Calculated properties

compound & symmetry & system & theory & remark & result \\
\hline
reaction Ru(Me-amd)2(CO)2* → Ru(Me-amd)2(CO)* + CO* on Ru(10-15) precovered with 5.9 Al per nm² & - & 1.69 nm² cell, Me-amd: N,N'-dimethylacetamidinate & r²SCAN+rVV10//rev-vdW-DF2 & the same calculation in rev-vdW-DF2 missed its lab check on clean surfaces' barriers; only an estimate, as no saddle converged; it binds differently on the clean surface; further bonds break past the saddle & energy of the transition state less that on the clean surface, both relative to the gas 1.60 eV \\
cubic Y$_2$O$_3$ & Ia-3 & nickel substituting for yttrium (Ni$_{Y}$), Y site, CN = 6 (O), d$_{avg}$ = 2.28 Å, M = 2 μB (q = -1), 1 μB (q = -2), metastable at q = -2 & DD-r²SCAN & such values missed their lab check & vertical photoionization energy (electron release from charge -2) 2.92 eV \\
beta-Si3N4 & P63/m & Hg on Si's site, charge +1, spin 3/2, about C1 symmetry, nucleus: Si with 4 N at 1.71 to 1.74 Å, 1.74 Å from the atom with the most spin, the lower in isotropic coupling's size of 2 such & DD-PBE0 on HSE06 geometries & the ground state is unsure; the isotropic part lacks core polarization & isotropic ²⁹Si hyperfine coupling a 9.56 MHz; axial ²⁹Si hyperfine coupling b (A∥ = a + 2b) -0.11 MHz \\
an O vacancy with added N near the interface of amorphous HfO2 on amorphous InGa3Zn2O8 & - & 1.4 Å into the amorphous InGa3Zn2O8 from interface 1 & r2SCAN & one site in one model; shallow levels aren't counted; the passivant doesn't stay bonded at the defect; includes a wider rearrangement of the stack; a more oxidized form may be more stable; its depth differs with its charge & stable charge with the Fermi level at the VBM of amorphous InGa3Zn2O8 5 e; stable charge with the Fermi level at the CBM of amorphous InGa3Zn2O8 1 e \\
bare tetragonal SrTiO3(001), SrO-ended & - & ordered monolayer of the amine C8H19N (R-NH2 → RNH2*, R = octyl), 4.95 molecules per nm², 3 per cell & BEEF-vdW on rev-vdW-DF2 geometries & not checked against measurements & reaction energy per molecule (from the uncoated surface and the gas, negative if favourable) -1.02 eV \\
the aqueous oxidation of the Si-Sb bond of SiH2(OH)-SbH2 (a cluster model of antimony-doped silicon) by H2O2 with HF & - & 3 further explicit waters, etchant at 1 mol/L, its parts already together, one-step oxidation & ωB97M-V/C-PCM//B3LYP-D4 & this method missed its lab check & Gibbs energy barrier at 25 °C (largest rise from the reactants or any minimum reached first) 94.4 kJ/mol; log10 of the Eyring rate per bond in s⁻¹ (25 °C, 1 mol/L of preassociated etchant) -3.7 \\
SiH2Cl adsorbed on Co/Si-terminated CoSi(100) precovered with 2.6 acac per nm² & - & 1.56 nm² cell, acac: acetylacetonate & rev-vdW-DF2 & this method missed its lab check on clean surfaces & formation energy (against SiH4(g), HCl(g) and H2(g)) -1.53 eV \\
thermal ALD of Cu on Cu(111) from Cu(hfac)2, then O2, then NH3 & - & doses: 10 Pa for 2 s then 100 Pa for 10 s then 100 Pa for 10 s, with 5 s purges, hfac: hexafluoroacetylacetonate & a mean-field microkinetic model on rev-vdW-DF2 (worse than guessing on published processes) & this model missed its lab check; the precursor already loosens a ligand as it lands; the model has no sink for the precursor's carbon, so any that stays limits growth; saturation is unsure, as dense layers rebuild the surface; the precursor may go on decomposing, so the real window may end far lower; the film may be impure & lowest temperature of the ALD window (scanned from 50 to 400 °C) 350 °C \\